Calculated properties

According to G0W0@ωB97X-D3(BJ)//ωB97X-D3(BJ), gaseous GeCl3(hfac) (name: trichloro(hexafluoroacetylacetonato)germane) (remark: not checked against measurements) has a BE of occupied level 29 (levels counted from the highest, degeneracies grouped) of 25.7 eV, a BE of occupied level 30 (levels counted from the highest, degeneracies grouped) of 26.0 eV, a BE of occupied level 31 (levels counted from the highest, degeneracies grouped) of 26.2 eV, a BE of occupied level 32 (levels counted from the highest, degeneracies grouped) of 27.0 eV, a BE of occupied level 33 (levels counted from the highest, degeneracies grouped) of 33.5 eV and a BE of occupied level 34 (levels counted from the highest, degeneracies grouped) of 38.7 eV.